First-principles data

Task: estimate the hybrid DFT (HSE06) result for SnZnSe2 [P63mc].
Answer: calculated band gap 1.09 eV

Task: estimate the HSE12s result for tetragonal RuIrAu2 [I-4m2].
Answer: calculated band gap 0.00 eV

Q: What does DFT-PBEsol give for CdHg2Zn2Se5 [I-4m2] (-1% biaxial strain in the (001) plane)?
A: The calculated band gap is 0.00 eV.

Q: What does DD-RSH-CAM give for CdBiSbF8 [Cm] (on the lattice of MgBiSbF8)?
A: The calculated band gap is 7.47 eV.